Computed values

* V-Co-Ru compound V4CoRu5 in P4/mmm, #123: r2SCAN meta-GGA shear modulus G 110 GPa, Young's modulus (Y) 287 GPa, Poisson ratio 0.31, crystallographic density D_x 9.59 g/cm3, hydrostatic bulk modulus 246 GPa, universal anisotropy index A^U 0.02
* calcium zinc cobalt fluoride CaZnCo2F8 in Cmmm, #65: r2SCAN+U shifted to the HSE06 gap refractive index n_a at 589 nm 1.51, refractive index n_b at 589 nm 1.50, refractive index along the c axis at 589 nm 1.53